First-principles data

Crystal & Space group & System & Method & Result \\
\hline
Al2BeN4Si & Pc, No. 7 & - & GW (G₀W₀@r²SCAN) & theoretical band gap 7.3 eV \\
Al4CuFe3 & I4/mmm, No. 139 & - & PBEsol & density 5.99 g/cm³; energy above competing phases -1 meV/atom; states at Fermi level 0.74 per eV per atom \\
Ta2ReC2 & I4/mmm & - & PBEsol & magnetic moment 0.0 μB per atom \\
CMn4 & Pm-3m, No. 221 & - & r²SCAN, by a search for non-collinear orders & net moment with spins free to turn 3.06 μB per formula unit \\
CoMgP4W2 & R-3m, No. 166 & - & r²SCAN+rVV10 & magnetic moment 0.0 μB per atom \\
TlBiSe2 & R-3m & - & r²SCAN+rVV10 & magnetic moment 0.0 μB per atom \\
AlFeNi2O8V2 & C2/m, No. 12 & start: HSE06 & spin-polarised G₀W₀@HSE06 (with r²SCAN+U's spin-orbit coupling added) & band gap by G0W0 from HSE06 with spin-orbit coupling 2.66 eV; splitting of the conduction edge between the spins by G0W0 from HSE06 with spin-orbit coupling 1.73 eV; margin from the conduction edge up to the lowest empty d level by G0W0 from HSE06 with spin-orbit coupling 0.00 eV \\
Co2GeSn2 & P-3m1, No. 164 & - & r2SCAN & theoretical band gap 0.0 eV \\
Cs2CuO2 & P6/mmm & - & r²SCAN+U+rVV10 & theoretical band gap 0.0 eV \\
InNbO4 & Pnc2, No. 30 & - & r2SCAN & density 6.19 g/cm³; cohesive energy 5.85 eV/atom \\
CuO4Rb2V & C2/c, No. 15 & - & r2SCAN & volume 20 Å³ per atom \\
Co3MnN4 & P-43m, No. 215 & - & r2SCAN & shear modulus 75 GPa; Young's modulus 202 GPa \\
MgPdV2O6 & C2/m & - & r²SCAN+U & density 4.45 g/cm³; energy above competing phases 89 meV/atom; states at Fermi level 0.13 per eV per atom \\
Bi2Fe2O5 & P3 & - & r²SCAN+U+rVV10 & formation energy -1.3 eV per atom \\
CsIn6Rb2 & I4/mmm, No. 139 & - & r2SCAN & shear modulus 11 GPa; Young's modulus 26 GPa \\
Ge2MoTi & C2/c, No. 15 & ISPIN = 1 & r2SCAN & formation energy -0.4 eV per atom \\